When scandium orthoaluminate (ScAlO3) (P6_3/mmc) is calculated with GGA-PBEsol, the total (electronic + ionic) dielectric constant is 17.
We ran HSEsol on NbVO5 (Cm) (+1.6% biaxial strain in the (001) plane) and found that its theoretical energy gap is 3.0 eV.